1. CsCl-type GdAg (Pm-3m): r2SCAN meta-GGA Gd 5d orbital occupancy per atom 2.2, E<sub>F</sub>-referenced center of mass of the occupied Gd 5d partial DOS -1.90 eV, Gd 4f orbital occupancy per atom 7.0, E<sub>F</sub>-referenced center of mass of the occupied Gd 4f partial DOS -5.90 eV, Ag 4d orbital occupancy per atom 9.7, E<sub>F</sub>-referenced center of mass of the occupied Ag 4d partial DOS -5.14 eV
2. C<sub>30</sub>H<sub>24</sub>N<sub>4</sub>O<sub>2</sub> (P1): r2SCAN+rVV10 N 2p orbital occupancy per atom 3.3, occupied N 2p band center relative to the valence band maximum -5.11 eV
3. K3CdH5 (I4/mcm): r2SCAN meta-GGA K 3p orbital occupancy per atom 6.0, occupied K 3p band center relative to the valence band maximum -13.18 eV, Cd 4d orbital occupancy per atom 9.9, occupied Cd 4d band center relative to the valence band maximum -7.38 eV, H 1s orbital occupancy per atom 1.6, occupied H 1s band center relative to the valence band maximum -1.38 eV
4. Sc<sub>2</sub>Ni<sub>4</sub>GaSi<sub>3</sub> (P-4m2): r2SCAN meta-GGA Sc 3d orbital occupancy per atom 1.9, E<sub>F</sub>-referenced center of mass of the occupied Sc 3d partial DOS -2.21 eV, Ni 3d orbital occupancy per atom 8.9, E<sub>F</sub>-referenced center of mass of the occupied Ni 3d partial DOS -2.45 eV, Ga 4s orbital occupancy per atom 1.2, E<sub>F</sub>-referenced center of mass of the occupied Ga 4s partial DOS -7.38 eV
5. BaHfSe3 (C2221): r2SCAN+rVV10 Ba 5p orbital occupancy per atom 6.0, E<sub>F</sub>-referenced center of mass of the occupied Ba 5p partial DOS -13.59 eV, Hf 5d orbital occupancy per atom 2.8, Se 4p orbital occupancy per atom 4.8, E<sub>F</sub>-referenced center of mass of the occupied Se 4p partial DOS -2.54 eV
6. CeVOSe<sub>2</sub> (C2/m): r2SCAN meta-GGA O 2p orbital occupancy per atom 4.7, E<sub>F</sub>-referenced center of mass of the occupied O 2p partial DOS -4.61 eV, Se 4p orbital occupancy per atom 4.6, E<sub>F</sub>-referenced center of mass of the occupied Se 4p partial DOS -3.11 eV
7. Pd<sub>2</sub>Ga (Pnma): r2SCAN meta-GGA Pd 4d orbital occupancy per atom 9.3, E<sub>F</sub>-referenced center of mass of the occupied Pd 4d partial DOS -3.11 eV, Ga 4s orbital occupancy per atom 1.2, E<sub>F</sub>-referenced center of mass of the occupied Ga 4s partial DOS -7.05 eV, Ga 4p orbital occupancy per atom 2.0, E<sub>F</sub>-referenced center of mass of the occupied Ga 4p partial DOS -3.86 eV
8. Sc<sub>6</sub>PN<sub>2</sub>S<sub>3</sub> (C2/m): r2SCAN meta-GGA Sc 3d orbital occupancy per atom 1.7, E<sub>F</sub>-referenced center of mass of the occupied Sc 3d partial DOS -3.44 eV, P 3p orbital occupancy per atom 4.0, E<sub>F</sub>-referenced center of mass of the occupied P 3p partial DOS -3.55 eV, N 2p orbital occupancy per atom 4.3, E<sub>F</sub>-referenced center of mass of the occupied N 2p partial DOS -4.20 eV
9. C<sub>6</sub>H<sub>12</sub>N<sub>2</sub>O<sub>8</sub>S<sub>2</sub> (P-1): r2SCAN+rVV10 N 2p orbital occupancy per atom 3.9, occupied N 2p band center relative to the valence band maximum -7.32 eV, S 3p orbital occupancy per atom 1.3, occupied S 3p band center relative to the valence band maximum -6.46 eV
10. Y<sub>3</sub>TeI<sub>7</sub> (P3m1): r2SCAN+rVV10 Y 4d orbital occupancy per atom 1.8, Te 5s orbital occupancy per atom 1.8, occupied Te 5s band center relative to the valence band maximum -9.37 eV, Te 5p orbital occupancy per atom 4.5, occupied Te 5p band center relative to the valence band maximum -0.78 eV, I 5p orbital occupancy per atom 5.3
11. Eu4Ge3Si (Pmm2): r2SCAN meta-GGA Eu 5d orbital occupancy per atom 1.6, E<sub>F</sub>-referenced center of mass of the occupied Eu 5d partial DOS -2.39 eV, Eu 4f orbital occupancy per atom 6.8, E<sub>F</sub>-referenced center of mass of the occupied Eu 4f partial DOS -0.33 eV, Ge 4s orbital occupancy per atom 1.3, E<sub>F</sub>-referenced center of mass of the occupied Ge 4s partial DOS -8.36 eV
12. HfZrFeSi<sub>2</sub> (C2/m): r2SCAN meta-GGA Hf 5d orbital occupancy per atom 3.2, E<sub>F</sub>-referenced center of mass of the occupied Hf 5d partial DOS -2.76 eV, Zr 4d orbital occupancy per atom 3.2, E<sub>F</sub>-referenced center of mass of the occupied Zr 4d partial DOS -2.01 eV, Fe 3d orbital occupancy per atom 6.9, E<sub>F</sub>-referenced center of mass of the occupied Fe 3d partial DOS -2.18 eV